When Rb4LiPa3S8 (#166) is calculated with r2SCAN+rVV10, the Pa 6d partial density of states at the Fermi level per eV per Pa atom is 0.55, the Pa 5f partial density of states at the Fermi level per eV per Pa atom is 1.28 and the S 3p partial density of states at the Fermi level per eV per S atom is 0.047.
When CaGa2Al4 (P42/mnm) is calculated with r²SCAN, the Ca 3d partial density of states at the Fermi level per eV per Ca atom is 0.16, the Ga 4s partial density of states at the Fermi level per eV per Ga atom is 0.038, the Ga 4p partial density of states at the Fermi level per eV per Ga atom is 0.17 and the Al 3p partial density of states at the Fermi level per eV per Al atom is 0.15.
When YCo3ZnB (#191) is calculated with r²SCAN, the Y 4d partial density of states at the Fermi level per eV per Y atom is 0.37, the Co 3d partial density of states at the Fermi level per eV per Co atom is 0.82, the Zn 3d partial density of states at the Fermi level per eV per Zn atom is 0.014 and the B 2p partial density of states at the Fermi level per eV per B atom is 0.22.
When Bi2Ge3Te6 (R3m) is calculated with r2SCAN+rVV10, the Bi 6s partial density of states at the Fermi level per eV per Bi atom is 0.001, the Bi 6p partial density of states at the Fermi level per eV per Bi atom is 0.20, the Ge 4s partial density of states at the Fermi level per eV per Ge atom is 0.012, the Ge 4p partial density of states at the Fermi level per eV per Ge atom is 0.054, the Te 5s partial density of states at the Fermi level per eV per Te atom is 0.016 and the Te 5p partial density of states at the Fermi level per eV per Te atom is 0.052.
We ran r²SCAN on LaYAuSi3 (#69) and found that its La 5d partial density of states at the Fermi level per eV per La atom is 0.80, its La 4f partial density of states at the Fermi level per eV per La atom is 0.063, its Y 4d partial density of states at the Fermi level per eV per Y atom is 0.55, its Au 5d partial density of states at the Fermi level per eV per Au atom is 0.078 and its Si 3p partial density of states at the Fermi level per eV per Si atom is 0.099.
We ran r2SCAN+rVV10 on HgGeSe (#12) and found that its Hg 5d partial density of states at the Fermi level per eV per Hg atom is 0.002, its Ge 4s partial density of states at the Fermi level per eV per Ge atom is 0.031, its Ge 4p partial density of states at the Fermi level per eV per Ge atom is 0.10 and its Se 4p partial density of states at the Fermi level per eV per Se atom is 0.061.
When Ba5Ga4 (C2/m) is calculated with r²SCAN, the Ba 5d partial density of states at the Fermi level per eV per Ba atom is 0.57, the Ga 4s partial density of states at the Fermi level per eV per Ga atom is 0.021 and the Ga 4p partial density of states at the Fermi level per eV per Ga atom is 0.35.
We ran r²SCAN on Y8RuAu2 (C2/m) and found that its Y 4d partial density of states at the Fermi level per eV per Y atom is 0.65, its Ru 4d partial density of states at the Fermi level per eV per Ru atom is 0.21 and its Au 5d partial density of states at the Fermi level per eV per Au atom is 0.065.
When Ag4Zn2In (P1) is calculated with r²SCAN, the Ag 4d partial density of states at the Fermi level per eV per Ag atom is 0.046, the Zn 3d partial density of states at the Fermi level per eV per Zn atom is 0.006, the In 5s partial density of states at the Fermi level per eV per In atom is 0.097 and the In 5p partial density of states at the Fermi level per eV per In atom is 0.50.
When Ba2Au2Zn15 (R-3m) is calculated with r²SCAN, the Ba 5d partial density of states at the Fermi level per eV per Ba atom is 1.00, the Au 5d partial density of states at the Fermi level per eV per Au atom is 0.072 and the Zn 3d partial density of states at the Fermi level per eV per Zn atom is 0.008.
We ran r2SCAN+rVV10 on Rb3InNp3S8 (#166) and found that its In 5s partial density of states at the Fermi level per eV per In atom is 0.034, its In 5p partial density of states at the Fermi level per eV per In atom is 0.002, its Np 6d partial density of states at the Fermi level per eV per Np atom is 0.091, its Np 5f partial density of states at the Fermi level per eV per Np atom is 0.76 and its S 3p partial density of states at the Fermi level per eV per S atom is 0.057.
We ran r²SCAN on VNi3Pt (#8) and found that its V 3d partial density of states at the Fermi level per eV per V atom is 1.05, its Ni 3d partial density of states at the Fermi level per eV per Ni atom is 1.11 and its Pt 5d partial density of states at the Fermi level per eV per Pt atom is 0.48.
When Zr2Cr3Mn (C2/m) is calculated with r²SCAN, the Zr 4d partial density of states at the Fermi level per eV per Zr atom is 0.70, the Cr 3d partial density of states at the Fermi level per eV per Cr atom is 0.50 and the Mn 3d partial density of states at the Fermi level per eV per Mn atom is 0.53.
When Ba2NiReO6 (#225) is calculated with r2SCAN+U, the Ba 5d partial density of states at the Fermi level per eV per Ba atom is 0.12, the Ni 3d partial density of states at the Fermi level per eV per Ni atom is 0.029, the Re 5d partial density of states at the Fermi level per eV per Re atom is 2.61 and the O 2p partial density of states at the Fermi level per eV per O atom is 0.31.
We ran r²SCAN on V5FeRu6 (Cmmm) and found that its V 3d partial density of states at the Fermi level per eV per V atom is 1.28, its Fe 3d partial density of states at the Fermi level per eV per Fe atom is 1.08 and its Ru 4d partial density of states at the Fermi level per eV per Ru atom is 0.43.
When HfPd6Al5 (#71) is calculated with r²SCAN, the Hf 5d partial density of states at the Fermi level per eV per Hf atom is 0.82, the Pd 4d partial density of states at the Fermi level per eV per Pd atom is 0.20 and the Al 3p partial density of states at the Fermi level per eV per Al atom is 0.30.